compound, theory, remark, "enthalpy of activation, ΔH‡, at T = 298 K for one step [kJ/mol]", "ΔG^‡ for one step at 298 K, 1 bar [kJ/mol]", "ΔG^‡ for one step at 500 K, 1 bar [kJ/mol]", "ΔG^‡ for one step at 700 K, 1 bar [kJ/mol]"
gas-phase reaction InMe2(NHEt) → InMe2(NH2) + C2H4, ωB97M-V//PBE0-D3(BJ), not checked against measurements, 266.6, 267, 267, 268